Calculations on AlIn7P6As2 in C2 with DFT (PBE) yield a D_calc of 4.591 g/cm^3, an average nearest-neighbor distance of 2.536 angstrom, an a-axis lattice constant of 24.52 angstrom, a unit cell dimension b of 5.954 angstrom, a length of lattice vector c of 5.956 angstrom and an angle between the a and c axes of the conventional cell of 104.0 deg.